{"formula": "Cr3Zn2O8", "sg": "P-1, No. 2", "xc": "r2SCAN+U", "electron density of states mass [m_e]": 4.7, "effective density of conduction states at 300 K [per cm³]": 2.6e+20, "distance to the next conduction band of its spin [eV]": 0.17, "distance to the conduction bottom of the other spin [eV]": 1.79, "hole mass [m_e]": 1.9, "hole density of states mass [m_e]": 2.1}
{"formula": "AgLaCaF6", "sg": "P3, No. 143", "xc": "r2SCAN meta-GGA", "electron density of states mass [m_e]": 0.73, "effective density of conduction states at 300 K [per cm³]": 1.6e+19, "distance to the next conduction band [eV]": 1.35, "hole mass [m_e]": 23, "hole density of states mass [m_e]": 23, "effective density of valence states at 300 K [per cm³]": 2.8e+21}
{"formula": "half-Heusler BiNiSc", "xc": "r2SCAN meta-GGA", "electron density of states mass [m_e]": 2.6, "effective density of conduction states at 300 K [per cm³]": 1.1e+20, "distance to the next conduction band [eV]": 1.44, "hole mass [m_e]": 0.38, "hole density of states mass [m_e]": 1.2, "effective density of valence states at 300 K [per cm³]": 3.2e+19}
{"formula": "InKS2", "sg": "R-3m, No. 166", "xc": "r2SCAN meta-GGA", "electron density of states mass [m_e]": 0.30, "effective density of conduction states at 300 K [per cm³]": 4.2e+18, "distance to the next conduction band [eV]": 2.01, "hole mass [m_e]": 0.91, "hole density of states mass [m_e]": 5.6, "effective density of valence states at 300 K [per cm³]": 3.4e+20}
{"formula": "AgCdGaF6", "sg": "P-31c", "xc": "r2SCAN meta-GGA", "electron density of states mass [m_e]": 0.49, "effective density of conduction states at 300 K [per cm³]": 8.7e+18, "distance to the next conduction band [eV]": 1.49, "hole mass [m_e]": 6.3, "hole density of states mass [m_e]": 21, "effective density of valence states at 300 K [per cm³]": 2.4e+21}
{"formula": "Ti2InKO6", "sg": "C2/c, No. 15", "xc": "r2SCAN meta-GGA", "electron density of states mass [m_e]": 6.8, "effective density of conduction states at 300 K [per cm³]": 4.4e+20, "distance to the next conduction band [eV]": 0.04, "hole mass [m_e]": 6.8, "hole density of states mass [m_e]": 10, "effective density of valence states at 300 K [per cm³]": 8.1e+20}
{"formula": "Ba4N2ICl", "sg": "R-3m", "xc": "r2SCAN+rVV10", "electron density of states mass [m_e]": 1.4, "effective density of conduction states at 300 K [per cm³]": 4.1e+19, "distance to the next conduction band [eV]": 0.28, "hole mass [m_e]": 2.2, "hole density of states mass [m_e]": 5.0, "effective density of valence states at 300 K [per cm³]": 2.8e+20}
{"formula": "C17H19N", "sg": "P-1, No. 2", "xc": "r2SCAN+rVV10", "electron density of states mass [m_e]": 2.4, "effective density of conduction states at 300 K [per cm³]": 9.5e+19, "distance to the next conduction band [eV]": 0.06, "hole mass [m_e]": 8.5, "hole density of states mass [m_e]": 7.1, "effective density of valence states at 300 K [per cm³]": 4.7e+20}
{"formula": "C21H16O", "sg": "P-1, No. 2", "xc": "r2SCAN+rVV10", "electron density of states mass [m_e]": 6.8, "effective density of conduction states at 300 K [per cm³]": 4.4e+20, "distance to the next conduction band [eV]": 0.00, "hole mass [m_e]": 4.5, "hole density of states mass [m_e]": 5.1, "effective density of valence states at 300 K [per cm³]": 2.9e+20}
{"formula": "Ca2Tl3SbO6", "sg": "C2/m, No. 12", "xc": "r2SCAN meta-GGA", "electron density of states mass [m_e]": 0.37, "effective density of conduction states at 300 K [per cm³]": 5.7e+18, "distance to the next conduction band [eV]": 2.66, "hole mass [m_e]": 1.1, "hole density of states mass [m_e]": 2.4, "effective density of valence states at 300 K [per cm³]": 9.5e+19}
{"formula": "ZrLa3Cs3Se8", "sg": "R-3m, No. 166", "xc": "r2SCAN+rVV10", "electron density of states mass [m_e]": 0.73, "effective density of conduction states at 300 K [per cm³]": 1.6e+19, "distance to the next conduction band [eV]": 0.27, "hole mass [m_e]": 1.1, "hole density of states mass [m_e]": 2.4, "effective density of valence states at 300 K [per cm³]": 9.2e+19}
{"formula": "PdFeRbF6", "sg": "P312, No. 149", "xc": "r2SCAN+U", "electron density of states mass [m_e]": 15, "effective density of conduction states at 300 K [per cm³]": 1.5e+21, "distance to the next conduction band of its spin [eV]": 0.04, "distance to the conduction bottom of the other spin [eV]": 0.29, "hole mass [m_e]": 16, "hole density of states mass [m_e]": 12}